Computed values

crystal & space group & method & result \\
\hline
MgAg$_6$Ge & P4/mmm, no. 123 & r2SCAN meta-GGA & ⟨V$_{Bader}$⟩(Mg) 6.2 Å3; ⟨V$_{Bader}$⟩(Ag) 19.2 Å3; ⟨V$_{Bader}$⟩(Ge) 18.1 Å3 \\
Sr$_3$RhAg$_2$ & Pnma, no. 62 & r2SCAN meta-GGA & ⟨V$_{Bader}$⟩(Sr) 23.0 Å3; ⟨V$_{Bader}$⟩(Rh) 31.4 Å3; ⟨V$_{Bader}$⟩(Ag) 40.3 Å3 \\
La8Rh5Ir & I-4 & r2SCAN meta-GGA & ⟨V$_{Bader}$⟩(La) 23.2 Å3; ⟨V$_{Bader}$⟩(Rh) 29.3 Å3; ⟨V$_{Bader}$⟩(Ir) 31.3 Å3 \\
Mg$_6$ZnFeO$_8$ & Cmmm, no. 65 & r2SCAN+U & ⟨V$_{Bader}$⟩(Mg) 4.5 Å3; ⟨V$_{Bader}$⟩(Zn) 8.3 Å3; ⟨V$_{Bader}$⟩(Fe) 8.9 Å3; ⟨V$_{Bader}$⟩(O) 13.4 Å3 \\